Computed values

| Crystal | Space group | System | Theory | Result |
|---|---|---|---|---|
| Ag2AsS3 | Cm | (001) surface | r2SCAN | surface energy 0.2 J/m² |
| rhombohedral zirconium niobium oxide (ZrNb3O6) | R-3, #148 | - | r2SCAN | density 5.50 g/cm³; energy above competing phases -15 meV/atom; cohesive energy 7.06 eV/atom |
| monoclinic barium calcium nitride (BaCaN4) | C2/m, #12 | (110) slab | LDA | work function 2.3 eV |
| tetragonal intermetallic NaNiGa2Al4 | P4/mmm, #123 | - | r2SCAN | magnetic moment 0.0 μB per atom |
| L21 Ni2ZrAl | - | - | linear response in r2SCAN | electron-phonon coupling λ 1.04 |
| monoclinic BeSiO3 | Cc, #9 | - | r2SCAN | electronic permittivity by r2SCAN 2.56 |
| BaCa2Bi3 | P-62m | - | linear response in r2SCAN | electron-phonon coupling λ in r2SCAN 0.23 |
| monoclinic Te3Se3(001) surface | Cm, #8 | - | r2SCAN+rVV10 | surface energy 0.2 J/m² |